- V2MoMn (space group Fm-3m), (110) surface, 10.4 Å film: HSE06 (remark: doubtful: it includes the strain energy of another functional's geometry) surface energy 3.2 J/m2
- Cu1 Rb2 Se4 Ta1 (space group Fddd), (010)-oriented surface, 6.9 Å thin film: HSE06 surface energy 0.2 J/m2
- Fe1 Ir2 Ni8 (space group C2/m), (110)-oriented surface, 10.3 Å thin film: PBEsol surface energy 3.0 J/m2
- KRhF6 (space group R-3), (11-20) surface, 3.7 Å film: SevenNet-l3i5 (machine-learned potential) surface energy 0.1 J/m2
- Cu3 Pd2 Y2 (space group C2/m), (110)-oriented surface, 7.7 Å thin film: PBEsol surface energy 1.6 J/m2
- Ta2Ni3 (space group P4/nmm), (110) surface, 8.9 Å film: r2SCAN+rVV10 surface energy 2.7 J/m2
- Lu2 O7 Zr2 (space group C2/m), (110)-oriented surface, 10.9 Å thin film: PBEsol surface energy 1.2 J/m2
- Ag1 Cu1 Y1 (space group I4mm), (110)-oriented surface, 7.5 Å thin film: r²SCAN surface energy 1.0 J/m2